[Boltzmann equation in r²SCAN+U] infinite-layer SrFeO2 (P4/mmm), temperature: 300, grain: 50: average phonon linewidth-to-frequency ratio at 300 K from the Boltzmann transport equation with r2SCAN+U = 2.98 %, κC/(κP + κC) at T = 300 K (r2SCAN+U phonon BTE) = 3.65 %
[Boltzmann equation in r²SCAN+U] ZnNi3O4 (Pm-3m), temperature: 300: average phonon linewidth-to-frequency ratio at 300 K from the Boltzmann transport equation with r2SCAN+U = 2.00 %, κC/(κP + κC) at T = 300 K (r2SCAN+U phonon BTE) = 2.00 %
[Boltzmann equation in r²SCAN+U] WMoO4 (Cmmm), temperature: 300: average phonon linewidth-to-frequency ratio at 300 K from the Boltzmann transport equation with r2SCAN+U = 0.89 %, κC/(κP + κC) at T = 300 K (r2SCAN+U phonon BTE) = 0.59 %
[Boltzmann equation in r²SCAN+U] VBO4 (I-4), temperature: 300: average phonon linewidth-to-frequency ratio at 300 K from the Boltzmann transport equation with r2SCAN+U = 9.33 %
[Boltzmann equation in r²SCAN+U] trirutile Ta2VO6, temperature: 300: average phonon linewidth-to-frequency ratio at 300 K from the Boltzmann transport equation with r2SCAN+U = 2.00 %, κC/(κP + κC) at T = 300 K (r2SCAN+U phonon BTE) = 5.00 %
[Boltzmann equation in r²SCAN+U] ZnMnO3 (R-3), temperature: 300: average phonon linewidth-to-frequency ratio at 300 K from the Boltzmann transport equation with r2SCAN+U = 1.40 %, κC/(κP + κC) at T = 300 K (r2SCAN+U phonon BTE) = 3.00 %
[Boltzmann equation in r²SCAN+U] NiSi(BO3)2 (R-3), temperature: 300: average phonon linewidth-to-frequency ratio at 300 K from the Boltzmann transport equation with r2SCAN+U = 0.77 %, κC/(κP + κC) at T = 300 K (r2SCAN+U phonon BTE) = 1.37 %
[Boltzmann equation in r²SCAN+U] NiGe(BO3)2 (R-3), temperature: 300: average phonon linewidth-to-frequency ratio at 300 K from the Boltzmann transport equation with r2SCAN+U = 0.86 %, κC/(κP + κC) at T = 300 K (r2SCAN+U phonon BTE) = 1.30 %
[Boltzmann equation in r²SCAN+U] Cs7Cu7O12(O2)2 (P-1): average phonon linewidth-to-frequency ratio at 300 K from the Boltzmann transport equation with r2SCAN+U = 9.56 %
[Boltzmann equation in r²SCAN+U] cuprous chromite (P63/mmc), temperature: 300: average phonon linewidth-to-frequency ratio at 300 K from the Boltzmann transport equation with r2SCAN+U = 0.78 %, κC/(κP + κC) at T = 300 K (r2SCAN+U phonon BTE) = 0.33 %
[Boltzmann equation in r²SCAN+U] Mn4B6O13 (I-43m), temperature: 300: average phonon linewidth-to-frequency ratio at 300 K from the Boltzmann transport equation with r2SCAN+U = 1.00 %
[Boltzmann equation in r²SCAN+U] MnTiO4 (Cmmm), temperature: 300: average phonon linewidth-to-frequency ratio at 300 K from the Boltzmann transport equation with r2SCAN+U = 1.74 %, κC/(κP + κC) at T = 300 K (r2SCAN+U phonon BTE) = 1.55 %